DFT results

With r2SCAN meta-GGA, we obtain for LaAgAs (P-6m2) a V/N of 24 Å³/atom.
Calculations on InAl2SbAs2 (P3m1) with AM05 yield a CBM effective mass of 0.05 m_e.
Calculations on MoPt3 (Pm-3m) with LAK yield a calculated band gap of 0.0 eV.
Calculations on Sc2InGaN4 (R3m) with r2SCAN meta-GGA yield a density of 6.131 g cm⁻³, a ⟨d_NN⟩ of 2.217 Å, a unit cell dimension a of 3.174 Å, a cell length c of 30.78 Å and an average nearest-neighbor distance at the 6-coordinate Ga site of 2.175 Å.
With HSE06 hybrid DFT, we obtain for Cs2PdH4 (I4/mmm) a V/N of 25 Å³/atom.
With HSE06 hybrid DFT, we obtain for Zn3V2O8 (P-1) a V/N of 13 Å³/atom.
With HSE06 hybrid DFT, we obtain for Ga3As2Sb (P63mc) (on the lattice of Al3As2Sb) a calculated smallest direct gap of 0.259 eV.
Calculations on Ag3TiF7 (R3m) (+2% uniaxial strain along [11-20], other dimensions held) with optB88-vdW yield a calculated band gap of 1.6 eV.
With GGA-PBEsol, we obtain for Hf4PdCu (P4/mmm) a single-crystal elastic constant C33 of 160.1 GPa, a single-crystal elastic constant C44 of 80.27 GPa, a directionally averaged bare plasma frequency of 3.632 eV, a ħω_p,ab of 4.017 eV, a ħω_p,c of 2.704 eV and a direction-averaged ρλ of 18.27 10⁻¹⁶ Ω m².
With DFT-LDA, we obtain for NbPd (Pmma) a V/N of 15 Å³/atom.
With HSE06 hybrid DFT, we obtain for La5TiAl2C2 (I4/mmm) a transverse elastic wave velocity in the polycrystal of 2.961 km/s and a Debye characteristic temperature from elastic data of 330.9 K.
Calculations on SrLa2O2F4 (I4/mmm) with HSE06 hybrid DFT yield a frequency of the lowest Γ-point optical mode (negative values denote imaginary frequencies) of -60.10 1/cm.
Calculations on CsRb2InCl6 (R3) with GGA-PBEsol yield a CBM effective mass of 0.68 m_e.
Calculations on AgSb2Sn (P4mm) with HSE06 hybrid DFT (remark: without LO-TO splitting) yield an ω_max(Γ) of 99 1/cm.
Calculations on Rb2TiCl4Br2 (I4/mmm) (ε_biax = +2.4% in the (001) plane) with DFT-LDA (remark: without LO-TO splitting) yield an ω_max(Γ) of 339 1/cm.
Calculations on MgHgSi2As4 (I-4) with optB88-vdW yield a V/N of 25 Å³/atom.